First-principles data

compound  symmetry  system  functional  remark  result
orthorhombic Ca2Pd4SiGeAs2  Amm2  -  r2SCAN-L  -  density of electronic states g(E) within roughly 0.2 eV on either side of the Fermi level 0.457 states/eV per atom
ScSbSe  I4/mmm  on the lattice of ScAsSe  SOGGA11  without LO-TO splitting  top zone-centre optical mode 263 cm-1
rhombohedral SrLa2SnO6  R3  at p = 4 GPa  DFT (r2SCAN)  -  ε(0) 19.1
rhombohedral GaAl3N4  R3m  -  DFT (r2SCAN)  -  average volume per atom 10.7 Å3/atom
HfTeCl2  R3m  -  LDA+SOC  -  CBM effective mass 0.55 m_e
tetragonal Hf2IrAg  P4/mmm  -  DFT (PBEsol)  -  Debye temperature (elastic) 227.5 K
CsRb2InBr4  P2/m  +3.6% uniaxial strain along [010], other dimensions held  DFT (PBEsol)  without LO-TO splitting  top zone-centre optical mode 100 cm-1
orthorhombic NiAg5  Cmmm  -  DFT (PBEsol)  without LO-TO splitting  top zone-centre optical mode 194 cm-1
tetragonal Li2BaSe2  I4/mmm  -  MACE-MPA-0 (machine-learned potential)  -  lowest zone-center optical phonon frequency (negative if imaginary) 67.24 cm-1
orthorhombic V2Nb2CN3  Amm2  -  optB88-vdW  -  density of electronic states g(E) within roughly 0.2 eV on either side of the Fermi level 0.531 states/eV per atom
trigonal CsLiGeF6  P312  -3% isotropic strain within the (0001) plane  hybrid DFT (HSE06)  -  lowest zone-center optical phonon frequency (negative if imaginary) 49.58 cm-1
rhombohedral RbCd4P2As  R-3m  +1.5% isotropic strain within the (0001) plane  DFT (r2SCAN)  -  lattice strain Δd/d_0 of the (0001) planes -1.100 %
triclinic Li2InAlSeS3  P1  (001)-plane biaxial strain: +1.6%, cell clamped out of plane  DFT (r2SCAN)  without LO-TO splitting  top zone-centre optical mode 421 cm-1
YLuO2H2  P-4m2  -  MS1  -  enthalpy of formation -2.40 eV atom⁻¹
orthorhombic KLiO  Cmce  under +2.25% shear between [100] and [010]  DFT (PBEsol)  -  average electronic part of the relative permittivity 3.087; long-wavelength index of refraction (isotropic average) 1.757
tetragonal Ti5Zn  P4/mmm  -  HISS+SOC  -  density of electronic states g(E) within roughly 0.2 eV on either side of the Fermi level 0.771 states/eV per atom